First-principles data

| Formula | Symmetry | Case | Functional | Remark | Result |
|---|---|---|---|---|---|
| Cd2HgZnS4 | P3m1 | P3m1 order with 30% unlike pairs | GLLB-SC | - | effective mass of electrons 0.14 m_0 |
| hexagonal C2HfW3 | P63/mmc | (0001) plane strained biaxially by -2% | PBEsol | - | mean atomic volume 12.9 A^3/atom |
| TaNbCo4 | F-43m | - | PBE | - | mean atomic volume 12.6 A^3/atom |
| orthorhombic Hf2O6RbSc | Amm2 | - | r2SCAN | - | theoretical E_g^dir 4.147 eV |
| MoSeTe | P-6m2 | - | PBE | - | theoretical E_g^dir 0.586 eV |
| 2H-Te2W | - | (0001) plane strained biaxially by +0.8% | rev-vdW-DF2 | - | elastic strain energy 1.491 meV per atom; mean in-plane normal stress in the tension-positive convention 1.195 GPa |
| tetragonal AsHLi4 | I41/a | under uniaxial strain of -2.25% in the [001] direction | PBEsol | doubtful | static dielectric constant 20.4 |
| SnSiO4 | Cmmm | - | r2SCAN | - | mean atomic volume 9.9 A^3/atom |